First-principles data

Q: What does CCSD(T)//ωB97X-D3(BJ) give for the Si⁻ + NC4H8 channel in DEA to Si(NC4H8) in the gas phase (ligand: pyrrolidino) (remark: not checked against measurements)?
A: The 0 K thermochemical threshold energy is 2.49 eV.

Q: What does r2SCAN ΔSCF give for a Zr_{Sn} center in tetragonal rutile stannic oxide (charge 0, atom: O with 2 Sn at 2.05 to 2.07 Å and 1 Zr at 2.09 Å, 2.1 Å from the defect) (remark: such values missed their lab check)?
A: The ΔBE(O 1s) vs. defect-free bulk is -0.19 eV, the initial-state contribution to the O 1s core-level shift relative to the perfect crystal is -0.20 eV and the core-hole screening component of the oxygen 1s XPS chemical shift vs. the defect-free crystal is 0.01 eV.

Task: estimate the rev-vdW-DF2//r2SCAN+rVV10 result for the etch step *IrF4 + *F → IrF5(g) (the Ir is an adatom, and takes F from the terrace) on Ir(111) with 3.9 F per nm² on its terrace (1.02 nm² cell) (remark: not checked against measurements).
Answer: energy change of the surface reaction up to the adsorbed products, without desorption 0.28 eV and reaction energy to the adsorbed product in its lowest form found 0.22 eV

Task: estimate the rev-vdW-DF2 result for SiI2 adsorbed on Co/Si-terminated CoSi(100) precovered with 7.7 O per nm² (1.17 nm² cell) (remark: the surface itself rearranges; the layer rearranges into a higher form than its reference, and a lower one may exist; the layer has a lower arrangement that the search missed).
Answer: shortest I-Co distance (adsorbate I, surface Co) 2.58 angstrom, shortest Si-Co distance (adsorbate Si, surface Co) 2.20 angstrom, shortest silicon-silicon bond from adsorbate to surface 2.66 angstrom, shortest I-Si distance (adsorbate I, surface Si) 2.94 angstrom and maximum I-Si bond length within the adsorbate 2.94 angstrom